DFT results

Hf5ScRu4Ga2 (I4/mmm) by rev-vdW-DF2 (remark: doubtful: it includes the strain energy of another functional's geometry) -> energy of mixing from Sc3Ru2Ga and Hf3Ru2Ga in the P4/mmm structure -11.83 meV/atom